[r2SCAN] amorphous In-Zn oxide (In:Zn = 2:1), In atom (bonded to 6 O; 3.08 Å from the defect) at an O vacancy holding one H (charge -1; as H on metal; the missing O was bonded to 3 In; nearest metals In at 1.9 Å, In at 2.0 Å, In at 2.7 Å, Zn at 3.0 Å and Zn at 3.1 Å) (remark: not checked against measurements; a learned potential made the glass; it may ionize in a larger cell; metals trap two of the electrons, and in HSE06 such forms are almost never as stable as charge +1; without the cell's charged background, about 0.2 eV higher per unit of positive charge; with the core hole its sign may differ): initial-state In 1s core-level shift (CLS) from the mean In binding energy in the defect-free film = 0.26 eV, change in the atom's initial-state In 1s binding energy on introducing the defect = -0.18 eV
[r2SCAN] amorphous In2O3, In atom (bonded to 6 O; 3.91 Å from the defect) at an O vacancy holding one H (charge -1; as H on metal; the missing O was bonded to 3 In; nearest metals In at 1.7 Å, In at 1.9 Å, In at 2.2 Å, In at 3.3 Å and In at 3.7 Å) (remark: not checked against measurements; a learned potential made the glass; the structure isn't a minimum in HSE06; it may ionize in a larger cell; metals trap two of the electrons, and in HSE06 such forms are almost never as stable as charge +1; without the cell's charged background, about 0.2 eV higher per unit of positive charge; with the core hole its sign may differ): initial-state In 1s core-level shift (CLS) from the mean In binding energy in the defect-free film = -0.29 eV, change in the atom's initial-state In 1s binding energy on introducing the defect = -0.15 eV
[r2SCAN] amorphous mixed oxide of indium, gallium and zinc in the atomic proportions 3:2:1, In atom (with a share of the trapped electrons; neighbours O at 2.17, 2.24, 2.26, 2.27 and 2.31 Å; nearest metal In at 3.09 Å; 1.74 Å from the defect) at an O vacancy (charge 0; the missing O was bonded to 2 In and 1 Ga; nearest metals In at 1.7 Å, In at 1.9 Å, Ga at 2.6 Å, Ga at 3.1 Å and Ga at 3.4 Å) (remark: not checked against measurements; a learned potential made the glass; with the core hole its sign may differ): initial-state In 1s core-level shift (CLS) from the mean In binding energy in the defect-free film = 0.07 eV, change in the atom's initial-state In 1s binding energy on introducing the defect = 0.34 eV
[r2SCAN] amorphous mixed oxide of indium, gallium and zinc in the atomic proportions 10:1:1, In atom (bonded to 5 O; 3.16 Å from the defect) at an O vacancy holding one H (charge -1; as H on metal; the missing O was bonded to 4 In; nearest metals In at 2.0 Å, In at 2.5 Å, In at 2.5 Å, Ga at 2.7 Å and In at 3.2 Å) (remark: not checked against measurements; a learned potential made the glass; it may ionize in a larger cell; metals trap two of the electrons, and in HSE06 such forms are almost never as stable as charge +1; includes a lasting rearrangement of the glass; without the cell's charged background, about 0.2 eV higher per unit of positive charge; with the core hole its sign may differ): initial-state In 1s core-level shift (CLS) from the mean In binding energy in the defect-free film = 0.34 eV, change in the atom's initial-state In 1s binding energy on introducing the defect = 0.15 eV
[r2SCAN] amorphous indium zinc oxide with an atomic In:Zn ratio of 1:2, In atom (with a share of the trapped electrons; neighbours O at 2.17, 2.20, 2.23, 2.24 and 2.24 Å; nearest metal Zn at 3.17 Å; 2.1 Å from the defect) at an O vacancy (charge 0; the missing O was bonded to 2 In and 2 Zn; nearest metals Zn at 1.7 Å, In at 2.1 Å, In at 2.1 Å, Zn at 2.7 Å and Zn at 3.3 Å) (remark: not checked against measurements; a learned potential made the glass; it may ionize in a larger cell; with the core hole its sign may differ): initial-state In 1s core-level shift (CLS) from the mean In binding energy in the defect-free film = 0.58 eV, change in the atom's initial-state In 1s binding energy on introducing the defect = 0.38 eV
[r2SCAN] amorphous indium zinc oxide with an atomic In:Zn ratio of 1:1, In atom (bonded to 5 O; 2.70 Å from the defect) at an O vacancy (charge +2; the missing O was bonded to 2 In and 2 Zn; nearest metals In at 2.2 Å, Zn at 2.3 Å, Zn at 2.5 Å, In at 2.7 Å and Zn at 2.9 Å) (remark: not checked against measurements; a learned potential made the glass; includes a lasting rearrangement of the glass; without the cell's charged background, about 0.2 eV higher per unit of positive charge; with the core hole its sign may differ): initial-state In 1s core-level shift (CLS) from the mean In binding energy in the defect-free film = 0.28 eV, change in the atom's initial-state In 1s binding energy on introducing the defect = 0.28 eV
[r2SCAN] amorphous In-Ga-Zn oxide (In:Ga:Zn = 2:1:2), In atom (with a share of the trapped electrons; neighbours O at 2.14, 2.15, 2.20 and 2.34 Å; nearest metal Ga at 2.69 Å; 1.87 Å from the defect) at an O vacancy with one H 3.2 Å away (charge -1; as H on metal; the missing O was bonded to 1 In, 1 Ga and 2 Zn; the metals nearest to the vacant site are Ga at 1.5 Å, In at 1.9 Å, Zn at 2.2 Å, In at 3.0 Å and In at 3.6 Å) (remark: not checked against measurements; a learned potential made the glass; metals trap two of the electrons, and in HSE06 such forms are almost never as stable as charge +1; without the cell's charged background, about 0.2 eV higher per unit of positive charge; with the core hole its sign may differ): initial-state In 1s core-level shift (CLS) from the mean In binding energy in the defect-free film = 0.26 eV, change in the atom's initial-state In 1s binding energy on introducing the defect = 0.29 eV
[r2SCAN] amorphous indium gallium oxide with an atomic In:Ga ratio of 2:1, In atom (neighbours O at 2.11, 2.20, 2.38, 2.39, 2.48 and 2.60 Å; H at 1.75 Å; nearest metal In at 3.06 Å; 1.75 Å from the defect) at interstitial H (charge -1; as H on metal; nearest metals In at 1.7 Å, Ga at 2.6 Å, In at 2.8 Å, In at 3.0 Å and In at 3.4 Å) (remark: not checked against measurements; a learned potential made the glass; usually not the lowest form at this charge; includes a lasting rearrangement of the glass; without the cell's charged background, about 0.2 eV higher per unit of positive charge; with the core hole its sign may differ): initial-state In 1s core-level shift (CLS) from the mean In binding energy in the defect-free film = 0.29 eV, change in the atom's initial-state In 1s binding energy on introducing the defect = 0.13 eV
[r2SCAN] amorphous mixed oxide of indium, gallium and zinc in the atomic proportions 5:1:3, In atom (bonded to 6 O; 3.92 Å from the defect) at an O vacancy holding two H (charge 0; as two H on metals; the missing O was bonded to 2 In and 2 Zn; nearest metals In at 2.1 Å, Zn at 2.3 Å, In at 2.4 Å, Zn at 2.6 Å and Zn at 3.7 Å) (remark: not checked against measurements; a learned potential made the glass; with the core hole its sign may differ): initial-state In 1s core-level shift (CLS) from the mean In binding energy in the defect-free film = -0.36 eV, change in the atom's initial-state In 1s binding energy on introducing the defect = -0.16 eV
[r2SCAN] amorphous mixed oxide of indium, gallium and zinc in the atomic proportions 2:3:1, In atom (bonded to 5 O; to 6 O without the defect; 2.81 Å from the defect) at interstitial H (charge -1; as H on metal; nearest metals In at 1.9 Å, In at 1.9 Å, In at 2.8 Å, Ga at 3.0 Å and Ga at 3.1 Å) (remark: not checked against measurements; a learned potential made the glass; usually not the lowest form at this charge; includes a lasting rearrangement of the glass; without the cell's charged background, about 0.2 eV higher per unit of positive charge; with the core hole its sign may differ): initial-state In 1s core-level shift (CLS) from the mean In binding energy in the defect-free film = -0.19 eV, change in the atom's initial-state In 1s binding energy on introducing the defect = 0.23 eV
[r2SCAN] amorphous indium gallium oxide with an atomic In:Ga ratio of 1:2, In atom (bonded to 6 O; 3.88 Å from the defect) at an O vacancy (charge +2; the missing O was bonded to 1 In and 2 Ga; nearest metals Ga at 2.1 Å, In at 2.1 Å, Ga at 2.2 Å, Ga at 2.6 Å and Ga at 3.4 Å) (remark: not checked against measurements; a learned potential made the glass; without the cell's charged background, about 0.2 eV higher per unit of positive charge; with the core hole its sign may differ): initial-state In 1s core-level shift (CLS) from the mean In binding energy in the defect-free film = -0.17 eV, change in the atom's initial-state In 1s binding energy on introducing the defect = 0.02 eV
[r2SCAN] amorphous mixed oxide of indium, gallium and zinc in the atomic proportions 4:1:1, In atom (bonded to 6 O; 3.64 Å from the defect) at an O vacancy (charge +2; the missing O was bonded to 4 In; nearest metals In at 2.0 Å, In at 2.6 Å, In at 2.6 Å, In at 2.7 Å and In at 3.6 Å) (remark: not checked against measurements; a learned potential made the glass; includes a lasting rearrangement of the glass; without the cell's charged background, about 0.2 eV higher per unit of positive charge; with the core hole its sign may differ): initial-state In 1s core-level shift (CLS) from the mean In binding energy in the defect-free film = -0.05 eV, change in the atom's initial-state In 1s binding energy on introducing the defect = 0.08 eV